Calculated properties

| Compound | Symmetry | Functional | Remark | Energy relative to the composition-weighted average of In₄N₃P and In₄As₃P in their Cm forms [meV atom⁻¹] |
|---|---|---|---|---|
| In₄As₂NP | No. 8 | SCAN | doubtful: it includes the strain energy of another functional's geometry | 90.21 |
| In₄AsN₂P | No. 8 | SCAN | doubtful: it includes the strain energy of another functional's geometry | 93.46 |